Simulation summary

We ran r2SCAN on cubic AuZn7 (Fm-3m) and found that its main component Vzz of the EFG tensor at Au is 0.00 ×10²¹ V/m².